First-principles data

Task: estimate the r2SCAN result for a free-standing 3.22 nm thick (010) film of ZrSi2 (Cmcm) (21 atomic layers, both faces Si-terminated and cut 2.14 Å above the next Zr layer, 300 K, current along [001], by projection on atomic spheres).
Answer: share of the ballistic conductance (layer 7 from the top, Zr) 6.0 %, share of the ballistic conductance (layer 8 from the top, Si) 1.1 %, share of the ballistic conductance (layer 9 from the top, Si) 1.1 %, share of the ballistic conductance (layer 10 from the top, Zr) 6.3 %, share of the ballistic conductance (layer 11 from the top, Si) 2.6 % and share of the ballistic conductance (layer 12 from the top, Zr) 6.3 %